DFT results

crystal	space group	case	theory	remark	substitution energy E<sub>sub</sub> [eV]
ScRuAl<sub>5</sub>	P4/mmm	Co<sub>Ru</sub>, substituted fraction x = 1/4	PET-OMat-S (machine-learned potential)	-	0.2
VWRhPt	Pmmm	Ni<sub>Pt</sub>, substituted fraction x = 1/8	MACE-MPA-0 (machine-learned potential)	-	0.9
La<sub>2</sub>AgAl<sub>7</sub>	P4mm	Pb<sub>Al</sub> (site 4 of 5), substituted fraction x = 1/28	PET-MAD-S 1.6 (machine-learned potential)	-	0.8
BiO2	Pnna	Ge substituting for Bi (site 1 of 2), 1 in 16	WC	doubtful: it includes the strain energy of another functional's geometry	0.4
Au<sub>2</sub>In<sub>3</sub>Sb	P-4m2	Ga<sub>Au</sub>, substituted fraction x = 1/8	r²SCAN+SOC	doubtful: it includes the strain energy of another functional's geometry	0.9
Sn<sub>3</sub>PtS<sub>7</sub>Te	R3m	Al<sub>Sn</sub>, substituted fraction x = 1/6	PET-OMAD-S (machine-learned potential)	-	-1.0
MgIn<sub>8</sub>Bi<sub>6</sub>	R-3	Sb<sub>Bi</sub>, substituted fraction x = 1/12	BEEF-vdW	-	-0.1
ScAgZrSe<sub>4</sub>	Imma	Lu<sub>Sc</sub>, substituted fraction x = 1/4	hybrid DFT (HSE06)	-	-0.2